- Na2Ag3F4Br (space group Cm): HSE06 formation energy -1.57 eV per atom
- Pb2SSe (space group P-4m2): HSE06 formation energy -0.37 eV per atom
- BiSbSTeSe (space group Cm): SevenNet-0+D3(BJ) (machine-learned potential) formation energy -0.33 eV per atom
- Cu2B2SSe3 (space group C2): optPBE-vdW formation energy -0.19 eV per atom